First-principles data

Compound & Symmetry & System & Method & Result \\
\hline
Ba2CuSi2O7 & P-421m & at 4 GPa & r2SCAN0 & calculated VBM–CBM gap 5.21 eV \\
MgHg4S5 & P3m1 & -2% uniaxial strain along [1-100] & DFT (PBEsol) & volume per atom 24.8 A^3/atom \\
Fe$_{3}$Sr$_{2}$O$_{5}$ & Cmmm & (001)-layered antiferromagnetic order & SOGGA11 & near-Fermi-level density of states (DOS, window half-width ≈ 0.4 eV) 0.738 states/eV per atom; highest spin magnetic moment among all atomic sites 2.914 Bohr magnetons \\
V$_{2}$NbGe$_{6}$ & C222 & -0.75% isotropic strain within the (010) plane & optB88-vdW & near-Fermi-level density of states (DOS, window half-width ≈ 0.2 eV) 0.551 states/eV per atom \\